Simulation summary

1. otherwise Br-passivated Si(001)-2×1 surface, reaction GeH4(g) → GeH3* + H* (dissociative adsorption) at the two atoms of one dimer (bare Si and bare Si), cell cross-section 2.36 nm² parallel to the surface: HSE06-D3(BJ)//r2SCAN+rVV10 with a ωB97M-V cluster correction (remark: not checked against measurements) adsorption energy before reaction (negative if bound) -0.68 eV, product energy referenced to the separated reactants -2.56 eV